First-principles data

* HfF₄(100) with an extra HfF₄ formula unit, reaction Hf(OCH3)* + F* + Si(CH3)3(OCH3)(g) → Hf(OCH3)2* + SiF(CH3)3(g) at the added Hf atom (originally bonded to 6 F), 1.52 nm² supercell: HSE06-D3(BJ)//r2SCAN+rVV10 (remark: not checked against measurements) reaction energy of the ligand's uptake -0.47 eV
* AlN(101̄0) with coadsorbed NH₂ and H, one on each first-layer Al and N atom, respectively, Si atom (in Cl3Si; bonded to 3 Cl, and to 2 N of the surface) of the adsorbed product of the step N-H* + SiCl4 → N-SiCl3* + HCl, coverage 1.08 × 10¹⁴ cm⁻²: HSE06 ΔSCF on r2SCAN+rVV10 geometries (remark: not checked against measurements; the product may have lower forms) core-level Si 2p3/2 binding-energy shift (relative to Si bonded to 4 Cl in gaseous SiCl4) -3.82 eV
* MoCp(NO) adsorbed on Mo(111): rev-vdW-DF2 (remark: some starts fell apart, so it may be short-lived) shortest bond from adsorbate Mo to surface Mo 2.45 Å, shortest bond from adsorbate C to surface Mo 2.34 Å, shortest bond from adsorbate N to surface Mo 2.05 Å, shortest bond from adsorbate O to surface Mo 2.17 Å, longest C-C bond length within the adsorbate 1.44 Å, longest Mo-C bond length within the adsorbate 2.65 Å
* the gas-phase ligand exchange TaH3Cp2 + AlCl3 → TaH3CpCl + AlCpCl2: r2SCAN-D4//ωB97X-D3(BJ) (remark: not checked against measurements) reaction enthalpy at 298 K 109.9 kJ/mol
* reaction TaHCp2(NH)* → TaHCp2* + NH* on N-terminated ε-TaN(10-11): harmonic transition-state theory on r2SCAN+rVV10//rev-vdW-DF2 (remark: the same calculation in rev-vdW-DF2 missed its lab check on barriers) log10 of the forward rate constant in s⁻¹ (200 °C) 5.6, log10 of the forward rate constant in s⁻¹ (300 °C) 7.0, log10 of the forward rate constant in s⁻¹ (400 °C) 7.9
* reaction Ni(tmeda)Cl2* + H* → Ni(tmeda)Cl* + HCl* on Ni/Si-terminated NiSi(010) (axes b < a < c), tmeda: tetramethylethylenediamine: RPBE//rev-vdW-DF2 (remark: this method puts whole depositions too far uphill; may include a sideways shift of the top layer, which this method favours) reaction energy (each species adsorbed separately) 0.77 eV
* bare Pt(111), reaction CCTBA → CO* + C11H10Co2O5* (dissociative adsorption), 1.07 nm² cell: r2SCAN+rVV10 (remark: not checked against measurements; its electronic state is in doubt) adsorption energy before reaction (negative if bound) -2.96 eV, reaction energy (from the separated reactants to the product) -3.30 eV, reaction energy (from the separated reactants to the product, at the best site found) -5.49 eV
* a-In–Ga–Zn–O with cation ratio In:Ga:Zn = 1:3:6, O atom (bonded to 1 Ga and 2 Zn; 3.07 Å from the defect) at interstitial H (charge -1; as H on metal; nearest metals Zn at 1.6 Å, Zn at 1.7 Å, Zn at 2.8 Å, Zn at 2.8 Å and Ga at 2.9 Å): r²SCAN (remark: such values missed their lab check; a learned potential made the glass; usually not the lowest form at this charge; includes a lasting rearrangement of the glass) quadrupole coupling C_Q of ¹⁷O 4.52 MHz, field-gradient asymmetry η 0.65